Simulation summary

GGA-PBEsol run on Ge, Vac(Ge)–C(Ge) pair, trigonal C_3v center with net charge -2, cell parameters taken from experiment finished: mean C–Ge distance over 3 neighbors of the defect C atom in a 64-site cell with one k-point = 1.973 angstrom